First-principles data

formula	space group	functional	density [g/cm³]	energy above competing phases [meV/atom]	cohesive energy [eV/atom]
Al2(CN2)3	R-3c	r2SCAN+rVV10	2.50	59	5.97
BaLaMgTaO6	C2/m	DFT-r2SCAN	7.31	0	6.66